Computed values

In3MnRh4 (P4/mmm)
functional: DFT-r2SCAN
interband ε2 (0.5 eV): 28
interband ε2 (0.75 eV): 26
interband ε2 (1 eV): 29
interband ε2 (1.25 eV): 25
interband ε2 (1.5 eV): 21
interband ε2 (2 eV): 19

As2Ti (Pnma)
functional: DFT-r2SCAN
interband ε2 (0.5 eV): 41
interband ε2 (0.75 eV): 34
interband ε2 (1 eV): 24
interband ε2 (1.25 eV): 24
interband ε2 (1.5 eV): 28
interband ε2 (2 eV): 27

MoPRh (P-62m)
functional: DFT-r2SCAN
interband ε2 (0.5 eV): 29
interband ε2 (0.75 eV): 44
interband ε2 (1 eV): 40
interband ε2 (1.25 eV): 37
interband ε2 (1.5 eV): 31
interband ε2 (2 eV): 23

Ru6Ti5W (Immm)
functional: DFT-r2SCAN
interband ε2 (0.5 eV): 71
interband ε2 (0.75 eV): 40
interband ε2 (1 eV): 23
interband ε2 (1.25 eV): 20
interband ε2 (1.5 eV): 23
interband ε2 (2 eV): 34

AgAlCu2Sc4 (R-3m)
functional: DFT-r2SCAN
interband ε2 (0.5 eV): 59
interband ε2 (0.75 eV): 22
interband ε2 (1 eV): 13
interband ε2 (1.25 eV): 12
interband ε2 (1.5 eV): 13
interband ε2 (2 eV): 12

Ag2CuPd5 (I4/mmm)
functional: DFT-r2SCAN
interband ε2 (3 eV): 9.2
interband ε2 (5 eV): 4.8

B12U (Fm-3m)
functional: DFT-r2SCAN
interband ε2 (3 eV): 17
interband ε2 (5 eV): 5.7

Ti2PtCu3 (Fddd)
functional: DFT-r2SCAN
interband ε2 (3 eV): 18
interband ε2 (5 eV): 11

CGeNTi3 (P-3m1)
functional: DFT-r2SCAN
interband ε2 (3 eV): 12
interband ε2 (5 eV): 10

Ca5Cu2Ga (I4/mcm)
functional: DFT-r2SCAN
interband ε2 (3 eV): 3.5
interband ε2 (5 eV): 3.5

Au5Ga2Sr (Immm)
functional: DFT-r2SCAN
interband ε2 (3 eV): 6.2
interband ε2 (5 eV): 5.4

MgPtSi (Pnma)
functional: DFT-r2SCAN
interband ε2 (3 eV): 9.4
interband ε2 (5 eV): 6.7